{"compound": "a-In–Ga–Zn–O with cation ratio In:Ga:Zn = 5:1:3", "system": "O atom (neighbours Ga at 1.87 Å (which has 4 O), Zn at 1.96 Å (4 O), Zn at 2.04 Å (5 O), Zn at 2.08 Å (4 O)), pristine, quenched model 5", "method": "r2SCAN meta-GGA", "remark": "not checked against measurements; a learned potential made the glass", "initial-state O 1s binding-energy shift (relative to its element's mean in the defect-free film) [eV]": 0.63}
{"compound": "NiAl(110) + 13.0 S/nm² (adsorbed on the bare surface)", "system": "periodic surface cell, 0.92 nm² in area", "method": "r2SCAN+rVV10", "remark": "a rebuilt layer, which a real surface needn't reach; r2SCAN+rVV10's magnetism here may be an artefact", "mean Bader charge before the modification (surface Ni bonded to 1 S of the added atoms) [e]": -1.77, "mean Bader charge after the modification (surface Ni bonded to 1 S of the added atoms) [e]": -0.99, "mean length of the intact back bonds to Al before the modification (surface Ni bonded to 1 S of the added atoms) [Å]": 2.465, "mean length of the intact back bonds to Al after the modification (surface Ni bonded to 1 S of the added atoms) [Å]": 2.521}
{"compound": "the reactant complex of the gas-phase protolysis HfI4 + HN(CH3)2 → Hf(N(CH3)2)I3 + HI", "system": "singlet", "method": "PBE0-D3(BJ)//ωB97X-D3(BJ)", "remark": "not checked against measurements", "enthalpy at 298 K relative to the separated reactants [kJ/mol]": -97.6}
{"compound": "Ru", "space_group": "P6_3/mmc", "system": "substrate-free layer, 1.17 nm thick, parallel to the (10-10) plane, 10-layer slab, Ru-terminated on both sides with an as-cut outer interlayer spacing of 0.78 Å, ordered Cl adlayer on the top surface at 8.7 atoms/nm², transport along [0001] at 300 K", "method": "PBEsol on rescaled r2SCAN geometries", "remark": "not checked against measurements; functionals differ widely on its moments; the adsorbed atoms are so close that they probably repel and overlap", "ballistic conductance per width [G₀/nm]": 14.0, "ballistic conductance per cross-sectional area [×10¹⁵ S/m²]": 0.930, "ratio to the bulk's ballistic conductance per area": 0.549, "ratio to the bulk's conductivity (at the same constant relaxation time)": 0.283, "share of the ballistic conductance in the majority spin channel [%]": 52, "ratio to the clean film's ballistic conductance (along the same crystal direction)": 0.814}
{"compound": "Sr-substituted m-phase Hf0.5Zr0.5O2 (P21/c) with a Sr cation fraction of 6.25% and a compensating O-vacancy fraction of 3.12%", "system": "in-plane lattice fixed to the polar phase's (111) plane at +2% biaxial strain, most stable orientation of this phase, one Hf15Zr15Sr2O62 special quasirandom structure", "method": "r2SCAN+rVV10", "remark": "not checked against measurements", "energy relative to the polar Pca21 film [meV per formula unit]": -3.2}
{"compound": "rutile GeO2", "space_group": "P4_2/mnm", "system": "vanadium substituting for Ge", "method": "r2SCAN with HSE06 band edges", "remark": "this method missed its lab check on levels", "zero phonon line (electron capture at charge +1) [eV]": 2.42, "relaxation energy (electron capture at charge +1) [eV]": 0.71, "mean phonon energy (electron capture at charge +1) [meV]": 85, "lower bound on the Huang Rhys factor (electron capture at charge +1)": 8.4, "classical barrier to nonradiative capture (electron capture at charge +1) [eV]": 1.02, "emission width at 300 K (electron capture at charge +1) [eV]": 0.60}
{"compound": "alpha-Al2O3", "space_group": "R-3c", "system": "Si–C complex (Si_Al–C_Al), in the q = 0 charge state", "method": "r2SCAN meta-GGA", "Bader charge of O (mean over 2 atoms 5.7 Å from the defect's centre) [e]": -1.67}
{"compound": "amorphous In-Ga oxide (In:Ga = 1:5)", "system": "In atom (bonded to 5 O; to 6 O without the defect; 2.41 Å from the defect) at an O vacancy (charge 0; the missing O was bonded to 1 In and 2 Ga; nearest metals Ga at 1.3 Å, Ga at 1.8 Å, In at 2.4 Å, Ga at 3.3 Å and Ga at 3.6 Å)", "method": "r2SCAN meta-GGA", "remark": "not checked against measurements; a learned potential made the glass; with the core hole its sign may differ", "initial-state In 1s binding-energy shift (relative to its element's mean in the defect-free film) [eV]": 0.01, "initial-state In 1s binding-energy shift (relative to the same atom without the defect) [eV]": 0.15}
{"compound": "aminated monoclinic HfO2(001), with 3.8 bridging NH2 and 3.8 bridging OH per nm²", "system": "reaction N-H* + SiH3(NiPr2) → N-SiH3* + HNiPr2 (first ligand exchange), simulation box cross-sectional area: 1.06 nm2", "method": "r2SCAN+rVV10", "remark": "not checked against measurements", "adsorption energy before reaction (negative if bound) [eV]": -0.75, "reaction energy (from the separated reactants to the separated products) [eV]": 0.67, "reaction energy (from the separated reactants to the separated products, at the best site found) [eV]": -0.28, "reaction energy (from the separated reactants to the adsorbed products, before desorption) [eV]": -0.30, "desorption energy of the gaseous product [eV]": 0.96}
{"compound": "amorphous indium zinc oxide with an atomic In:Zn ratio of 1:3", "system": "O atom (bonded to 2 In and 2 Zn; 2.78 Å from the defect) at an O vacancy holding one H (charge -1; as H on metal; the missing O was bonded to 1 In and 3 Zn; nearest metals Zn at 1.3 Å, In at 2.0 Å, Zn at 2.1 Å, Zn at 2.3 Å and Zn at 3.1 Å)", "method": "LAK on r2SCAN geometries", "remark": "such values missed their lab check; a learned potential made the glass; it may ionize in a larger cell; metals trap two of the electrons, and in HSE06 such forms are almost never as stable as charge +1", "quadrupole coupling C_Q of ¹⁷O [MHz]": 1.62}
{"compound": "HfO2/SiO2 on strained Si0.5Ge0.5(001) lattice-matched in plane to Si", "system": "Si atom (bonded to 1 H at 1.63 Å, 3 Ge at 2.36 to 2.53 Å and 1 Si at 2.37 Å; bonded to the added H; 6.2 Å into the Si0.5Ge0.5 from the Si0.5Ge0.5/SiO2 interface at the channel's upper face) at interstitial H (charge -1; 7.2 Å into the Si0.5Ge0.5 from the Si0.5Ge0.5/SiO2 interface at the channel's upper face) in a stack", "method": "PBEsol ΔSCF on HSE06 geometries", "remark": "atoms' shifts narrowly missed their lab check; one small model of the interface; the alloy is an ordered stand-in; the frozen core made Si's shifts 12% too large in test molecules", "core-level Si 2p binding-energy shift (relative to the mean line inside the Si0.5Ge0.5 without the defect) [eV]": -0.36, "initial-state part of the Si 2p shift (relative to the mean line inside the Si0.5Ge0.5 without the defect) [eV]": -0.41, "final-state (screening) part of the Si 2p shift (relative to the mean line inside the Si0.5Ge0.5 without the defect) [eV]": 0.05}
{"compound": "TaN", "space_group": "P-62m", "system": "Ge substituting for N, Δμi ≤ 0 and vacancy E_f ≥ 0 as the only bounds on the rich limits, no limits from other compounds", "method": "PBEsol on r2SCAN geometries", "remark": "not checked against measurements; may not be converged with the cell's size", "solution energy (Ta-rich, Ge from bulk Ge) [eV]": 4.47, "solution energy (N-rich, Ge from bulk Ge) [eV]": 7.16}